MnGaIrO6 [C2/c], at 600 K by r2SCAN+U => percentage ratio of third-order to harmonic forces under classical thermal sampling 21, four-phonon share of heat-carrying phonon scattering in per cent 7, coherence contribution to lattice thermal conductivity in percent 10
Ba2Ni(BO3)2 [C2/m], at 600 K by r2SCAN+U => percentage ratio of third-order to harmonic forces under classical thermal sampling 21, four-phonon share of heat-carrying phonon scattering in per cent 28, coherence contribution to lattice thermal conductivity in percent 27
Ba2Sr(BO3)2 [R-3m], at 300 K by DFT-r2SCAN => percentage ratio of third-order to harmonic forces under classical thermal sampling 14, four-phonon share of heat-carrying phonon scattering in per cent 21, coherence contribution to lattice thermal conductivity in percent 19
CsGdS2 [P63/mmc], at 300 K by r2SCAN+rVV10 => percentage ratio of third-order to harmonic forces under classical thermal sampling 20, four-phonon share of heat-carrying phonon scattering in per cent 10, coherence contribution to lattice thermal conductivity in percent 2
MnRhTiSe4 [Cm], at 300 K by DFT-r2SCAN => percentage ratio of third-order to harmonic forces under classical thermal sampling 21, four-phonon share of heat-carrying phonon scattering in per cent 4, coherence contribution to lattice thermal conductivity in percent 11
BaLa2Cr2O7 [I4/mmm], at 600 K by r2SCAN+U => percentage ratio of third-order to harmonic forces under classical thermal sampling 18, four-phonon share of heat-carrying phonon scattering in per cent 16, coherence contribution to lattice thermal conductivity in percent 15
Ba3AgSbO6 [R-3c], at 300 K by DFT-r2SCAN => percentage ratio of third-order to harmonic forces under classical thermal sampling 18, four-phonon share of heat-carrying phonon scattering in per cent 18, coherence contribution to lattice thermal conductivity in percent 17
PdCrTiO6 [P42nm], at 600 K by DFT-r2SCAN => percentage ratio of third-order to harmonic forces under classical thermal sampling 19, four-phonon share of heat-carrying phonon scattering in per cent 19, coherence contribution to lattice thermal conductivity in percent 34